Task: estimate the r²SCAN result for YZnPO (R-3m, no. 166).
Answer: average Bader volume of Y 13.5 Å³, average Bader volume of Zn 12.9 Å³, average Bader volume of P 24.4 Å³ and average Bader volume of O 14.9 Å³

Q: What does r2SCAN+rVV10 give for Y6Sb2AsTe3 (C2/m, no. 12)?
A: The average Bader volume of Y is 16.8 Å³, the average Bader volume of Sb is 40.9 Å³, the average Bader volume of As is 35.1 Å³ and the average Bader volume of Te is 41.3 Å³.

Task: estimate the r²SCAN result for Y2NiTe (Cmcm, no. 63).
Answer: average Bader volume of Y 17.3 Å³, average Bader volume of Ni 26.0 Å³ and average Bader volume of Te 38.9 Å³

Task: estimate the r²SCAN result for Ba2PdAg (P4/mmm, no. 123).
Answer: average Bader volume of Ba 28.1 Å³, average Bader volume of Pd 33.1 Å³ and average Bader volume of Ag 35.5 Å³

Task: estimate the r²SCAN result for CeCoGa (C2/m).
Answer: average Bader volume of Ce 20.5 Å³, average Bader volume of Co 15.0 Å³ and average Bader volume of Ga 19.0 Å³

Task: estimate the r²SCAN result for black dioptase (CuSiO3) (R-3).
Answer: average Bader volume of Cu 13.3 Å³, average Bader volume of Si 2.8 Å³ and average Bader volume of O 16.1 Å³

Q: What does r2SCAN+U give for Cu3TiO4 (P2/m)?
A: The average Bader volume of Cu is 13.0 Å³, the average Bader volume of Ti is 6.8 Å³ and the average Bader volume of O is 11.5 Å³.

Task: estimate the r2SCAN+rVV10 result for Rb3Pu2HfS6 (C2/m, no. 12).
Answer: average Bader volume of Rb 27.0 Å³, average Bader volume of Pu 21.4 Å³, average Bader volume of Hf 13.0 Å³ and average Bader volume of S 30.6 Å³

Q: What does r2SCAN+U give for Cs4Ag3NpBr12 (Im-3m, no. 229)?
A: The average Bader volume of Cs is 40.5 Å³, the average Bader volume of Ag is 19.1 Å³, the average Bader volume of Np is 19.1 Å³ and the average Bader volume of Br is 38.1 Å³.

Task: estimate the r²SCAN result for HfIrZn (Cmcm).
Answer: average Bader volume of Hf 13.4 Å³, average Bader volume of Ir 23.8 Å³ and average Bader volume of Zn 13.0 Å³

Q: What does r2SCAN+rVV10 give for CsCuPaSe3 (Cmcm)?
A: The average Bader volume of Cs is 37.0 Å³, the average Bader volume of Cu is 14.9 Å³, the average Bader volume of Pa is 20.9 Å³ and the average Bader volume of Se is 34.5 Å³.

Q: What does r²SCAN give for ordered Ba0.5Sr0.5Sn2 (F-43m, no. 216)?
A: The average Bader volume of Ba is 29.7 Å³, the average Bader volume of Sr is 22.9 Å³ and the average Bader volume of Sn is 34.6 Å³.